At the PBEsol on HSE06 geometries level, V_{O}–N_{O} in m-O2Zr (charge 0, spin 1/2, on the O site with 4 Zr at a mean 2.21 Å and the O site with 3 Zr at a mean 2.09 Å, about C1 symmetry, nucleus: Zr with 6 O at 2.08 to 2.28 Å and 1 N at 2.21 Å, 6.23 Å from the atom with the most spin) (remark: not checked against measurements) shows an e²qQ/h (⁹¹Zr) of -28.2 MHz.